Simulation summary

- C10H11ClN3O4P [P-1, #2]: r2SCAN+rVV10 electron effective mass m_e* at 2° from a 2.0 m0
- Li2VO(SO4)2 [I4cm]: r2SCAN+U in-plane (ab) electron effective mass 10 m0, conduction-band effective mass along c 7.2 m0
- Ba2RuO5 [I4mm, #107]: r2SCAN in-plane (ab) electron effective mass 4.2 m0, conduction-band effective mass along c 9.2 m0
- C11H11AgN2O3S [P-1, #2]: r2SCAN+rVV10 electron effective mass along a 0.86 m0, electron effective mass m* parallel to the reciprocal axis b* 11 m0
- LaInBr4 [R-3m, #166]: r2SCAN+rVV10 in-plane (ab) electron effective mass 36 m0
- Al2SiTe [I-42d, #122]: r2SCAN+rVV10 in-plane (ab) electron effective mass 0.34 m0, conduction-band effective mass along c 0.66 m0
- Rb2GeB4O9 [P21, #4]: r2SCAN electron effective mass m_e* at 9° from a 0.58 m0, electron effective mass at 9° from c* 0.61 m0, electron effective mass along [010] 0.62 m0
- RbInIBr [P4/mmm, #123]: r2SCAN+rVV10 in-plane (ab) electron effective mass 0.30 m0, conduction-band effective mass along c 0.94 m0
- KMnSn3O8 [Cm, #8]: r2SCAN+U electron effective mass along [010] 0.71 m0, electron effective mass at 21° from c* 1.0 m0, electron effective mass m_e* at 21° from a 1.4 m0
- TbHoO2(OH)2 [Pm, #6]: r2SCAN electron effective mass along [010] 0.40 m0, effective electron mass at 2° to the a* axis 0.49 m0, effective electron mass at 2° to the c direction 0.56 m0
- PtAu(SO4)2 [C2/m]: r2SCAN electron effective mass m_e* at 3° from a 1.8 m0, electron effective mass along [010] 3.2 m0, electron effective mass at 3° from c* 19 m0
- CaSiN2 (calcium silicon nitride) [Cmce, #64]: r2SCAN conduction-band effective mass along c 1.1 m0, electron effective mass along [010] 1.3 m0, electron effective mass along a 2.3 m0
- CdZnS2 [R3m, #160]: r2SCAN in-plane (ab) electron effective mass 0.19 m0, conduction-band effective mass along c 0.18 m0
- K2CdPH [P21/m]: r2SCAN electron effective mass along [010] 0.17 m0, effective electron mass at 17° to the [101] direction 0.52 m0, effective electron mass at 11° to the [10−1] direction 2.1 m0
- beta-lithium vanadyl arsenate: r2SCAN+U electron effective mass along [010] 1.3 m0, electron effective mass along a 2.2 m0, conduction-band effective mass along c 31 m0
- PbIn2S4 [Pnma]: r2SCAN electron effective mass along [010] 0.56 m0, conduction-band effective mass along c 0.93 m0, electron effective mass along a 1.3 m0